* ordered Sc0.5In0.25Al0.25N [P2/m], -1.5% (001) biaxial strain, out-of-plane dimension fixed: LDA ⟨d_NN⟩ 2.139 angstrom, minimum first-shell coordination distance d_min of Al 2.091 angstrom, maximum first-shell Al–neighbour separation r_max 2.132 angstrom